Simulation summary

Formula & Space group & Case & Method & Remark & Result \\
\hline
MgO & Fm-3m & Al on Mg's site next to a vacancy of Mg, charge -1, atom: O with 1 Al at 1.90 Å and 4 Mg at 2.00 to 2.20 Å, 1.9 Å from the defect & HSE06 ΔSCF on r2SCAN geometries & such values missed their lab check & O 1s core-level shift relative to the perfect crystal -0.55 eV \\
a bilayer of α-In2Se3-type In2S3 (fourfold side down) on α-In2Se3-type In2S3 (fourfold side up) in AcBbA BcCaB stacking & - & at +2% biaxial strain, sites lettered from the bottom, anions in capitals & r2SCAN+rVV10 & not checked against measurements; a layer's own planes slip at some shifts, so it may keep its form only by symmetry & distance from the top atomic plane of the lower layer to the bottom atomic plane of the upper layer 2.983 Å; electrostatic potential jump from the vacuum below to the vacuum above 38.3 mV; ω_shear (rigid layers) 16.0 cm^-1; wavenumber of the rigid-layer breathing mode 26.0 cm^-1; average electrostatic potential at the top-layer atoms relative to the bottom-layer atoms 37.1 mV; 2D electron density lost by the bottom layer to the top layer -0.32 ×10¹² cm⁻² \\
amorphous indium zinc oxide with an atomic In:Zn ratio of 2:1 & - & In atom (bonded to 5 O; to 6 O without the defect; 3.03 Å from the defect) at an O vacancy holding two H (charge 0; as two H on metals; the missing O was bonded to 4 In; nearest metals In at 1.7 Å, In at 2.4 Å, In at 2.4 Å, In at 2.8 Å and Zn at 3.7 Å) & r2SCAN & such values missed their lab check, which had only other elements; a learned potential made the glass; includes a lasting rearrangement of the glass; the sign means little, as η is near 1 & C_Q (e²qQ/h) of ¹¹⁵In -181 MHz; asymmetry parameter η of the electric field gradient tensor 0.94 \\
reaction HCl* → Cl* + H* on Al-terminated γ-TiAl(110) precovered with 11.0 Cl per nm² & - & 1.37 nm² surface supercell & RPBE//rev-vdW-DF2 & the layer has a lower arrangement that the search missed; the surface itself rearranges; counts from the reactant's rearranged layer; the top may be too high, as its layer is in a higher form than the reactant's; may include a further rebuilding of the surface; the layer is metastable & apparent activation barrier, referenced to the gas-phase reactant 3.20 eV; change in transition-state energy from the clean surface, with both energies relative to the gas 3.05 eV \\